First-principles data

Within r2SCAN meta-GGA, zinc orthogermanate (space group R-3, No. 148) is found to have a Debye mean of the sound speeds of 2.78 km/s, a highest sound speed in any direction of 6.87 km/s, a lowest sound speed in any direction of 2.24 km/s, an acoustic impedance of a polycrystal of 27.8 MRayl and a least lattice thermal conductivity at 300 K by Cahill's model of 0.93 W/(m K).